Computed values

With DFT-r2SCAN, we obtain for half-Heusler MgNiSb an intermediate principal plasma energy normalized to the largest of 1 and an a* − b* of 57.
With DFT-r2SCAN, we obtain for cubic LiMgAgIn in F$\bar{4}$3m an intermediate principal plasma energy normalized to the largest of 1.
Calculations on Sr4Au3 in I-43d with DFT-r2SCAN yield an intermediate principal plasma energy normalized to the largest of 1.
Calculations on tetragonal SrMgSb$_{2}$ in P4/nmm with DFT-r2SCAN yield an intermediate principal plasma energy normalized to the largest of 1.